Simulation summary

Compound, Symmetry, Method, Computed band gap [eV]
NbV2Si6, No. 21, revTPSS, 0.0